Computed values

* otherwise clean 2×2-reconstructed GaAs(111)A, reaction H2(g) + CH3* → H* + CH4(g) (exchange with a surface group; the molecule's H atom bonds to the surface group's C atom, and the rest of the molecule stays on the surface) at a surface Ga atom, a neighbouring As bears H, 1.66 nm² cell: transition-state theory on rev-vdW-DF2//r²SCAN+rVV10 (remark: not checked against measurements) log10 of the rate of crossing the barrier in s⁻¹ (from the gas at 1 Torr, per free site, 400 °C) -7.3, log10 of the rate of crossing the barrier in s⁻¹ (from the gas at 1 Torr, per free site, 550 °C) -5.4, log10 of the rate of crossing the barrier in s⁻¹ (from the gas at 1 Torr, per free site, 700 °C) -4.0
* MgO (space group Fm$\bar{3}$m), Ti–B defect pair ($\mathrm{Ti_{Mg}}$–$\mathrm{B_{Mg}}$), charge +1, spin 1, about C1 symmetry, nucleus: O with 1 B at 1.39 Å, 3 Mg at 2.11 to 2.26 Å and 1 Ti at 2.25 Å, 2.25 Å from the atom with the most spin: HSE06 isotropic ¹⁷O hyperfine coupling a -3.16 MHz, axial ¹⁷O hyperfine coupling b (A∥ = a + 2b) 0.74 MHz, quadrupole coupling eQVzz/h of ¹⁷O -3.78 MHz, field-gradient asymmetry η 0.71, net spin on the atom (in its Voronoi cell) 0.052 electrons, net p spin on the atom (in its PAW sphere) 0.003 electrons
* bixbyite In$_{2}$O$_{3}$, O–Zr defect pair ($\mathrm{O_{i}}$–$\mathrm{Zr_{In}}$), charge 0, spin 1/2, on the In site with 6 O at a mean 2.19 Å, about C1 symmetry, nucleus: In with 6 O at 2.12 to 2.27 Å, 2.59 Å from the atom with the most spin: HSE06 (remark: this charge is never the stable one; the sign means little, as η is near 1) quadrupole coupling eQVzz/h of ¹¹⁵In 157 MHz, field-gradient asymmetry η 0.98
* amorphous In-Ga-Zn-O (In:Ga:Zn = 3:1:1), In atom (bonded to 6 O; 3.40 Å from the defect) at interstitial H (charge +1; as a hydroxyl; nearest metals Zn at 2.4 Å, In at 2.6 Å, In at 2.7 Å, In at 2.8 Å and In at 3.4 Å): r2SCAN (remark: not checked against measurements; a learned potential made the glass; without the cell's charged background, about 0.2 eV higher per unit of positive charge; with the core hole its sign may differ) initial-state In 1s binding-energy shift (relative to its element's mean in the defect-free film) -0.30 eV, initial-state In 1s binding-energy shift (relative to the same atom without the defect) -0.01 eV
* AlN(0001) covered with ¾ F per top-layer Al, recoil ejection of AlF from the surface, kick along the outward normal to the group AlF as a whole with ligands that it shared with its neighbours, which has 3 Al-N and 1 F-Al bonds to the surface and whose Al lies 1.81 Å below the highest atom, 1.00 nm² cell at 0 K, one trajectory after a recoil of 13.7 eV: r²SCAN molecular dynamics gain in potential energy (at 7.24 fs) 1.63 eV, gain in potential energy (at 15.16 fs) 4.35 eV, gain in potential energy (at 24.25 fs) 6.82 eV, gain in potential energy (at 36.52 fs) 8.46 eV, gain in potential energy (at 54.69 fs) 9.91 eV, gain in potential energy (at 77.36 fs) 9.76 eV
* A-La$_{2}$O$_{3}$, vanadium at the La position, charge +1, spin 1/2, about Cs symmetry, nucleus: La with 7 O at 2.32 to 2.73 Å, 3.39 Å from the atom with the most spin: DD-PBE0 on HSE06 geometries (remark: hardly checked against measurements for such a metal; the isotropic part lacks core polarization) isotropic ¹³⁹La hyperfine coupling a 43.6 MHz, axial ¹³⁹La hyperfine coupling b (A∥ = a + 2b) 2.18 MHz
* α-cristobalite SiO$_{2}$(101) with a single-silanol density of 4.9 nm⁻², band of the Si-O stretch of OH bonded to Si (2 modes per cell) at the reacting site before the step Hf-O-H* + SiCl4 → Hf-O-SiCl3* + HCl (earlier: HfCl4 binds at O-H and loses Cl as HCl, then H2O replaces the grafted group's Cl with OH, releasing HCl (three times)), 1.6 nm² cell: r²SCAN+rVV10 (remark: such values missed their lab check in r2SCAN+rVV10) harmonic wavenumber of the band's lowest mode 934 cm-1, harmonic wavenumber of the band's highest mode 960 cm-1
* reaction Mo(acac)3* → Mo(acac)2* + acac* on Mo(110) predosed with 8.0 CO per nm², 1.75 nm² cell, acac: acetylacetonate: harmonic transition-state theory on RPBE//rev-vdW-DF2 (remark: a lower path may have been missed; may be too fast, as any rise to the separated fragments isn't counted; the reactant is unbound in this method, so this means little) log10 of the forward rate constant in s⁻¹ (200 °C) 7.3, log10 of the forward rate constant in s⁻¹ (300 °C) 8.5, log10 of the forward rate constant in s⁻¹ (400 °C) 9.4